DFT results

compound  symmetry  functional  surface energy [J/m²]
KTlGeTe5 (211)  I4/mcm  r²SCAN+rVV10  0.35